DFT results

Calculations on the gas-phase dissociative ionization e⁻ + AsH2Ph → AsH2 + Ph⁺ + 2 e⁻ with ωB97M-V//ωB97X-D3(BJ) (remark: not checked against measurements) yield a thermochemical threshold energy at 0 K of 11.18 eV. Calculations on neutral loss of OH on electron ionization of gaseous NiCl(OH) (products: NiCl⁺ + OH + 2 e⁻) with r²SCAN-D4//ωB97X-D3(BJ) (remark: not checked against measurements) yield a thermochemical threshold energy at 0 K of 12.91 eV. Calculations on the gas-phase dissociative ionization e⁻ + SiCl2(NEtMe) → SiCl2⁺ + NEtMe + 2 e⁻ with B2GP-PLYP-D3(BJ)//ωB97X-D3(BJ) (remark: not checked against measurements) yield a thermochemical threshold energy at 0 K of 11.82 eV. Calculations on GeH₂I⁺ formation from gas-phase GeH₃I (e⁻ + GeH₃I → GeH₂I⁺ + H + 2e⁻) with CCSD(T)//ωB97X-D3(BJ) (remark: not checked against measurements) yield a thermochemical threshold energy at 0 K of 11.14 eV.